First-principles data

Task: estimate the DFT-r2SCAN result for Li$_{2}$RbPSe$_{4}$ [I$\bar{4}$2m].
Answer: harmonic mean of the directional hole effective masses 2.138 m0 and max. Γ phonon freq. (computed cell) 424.3 cm-1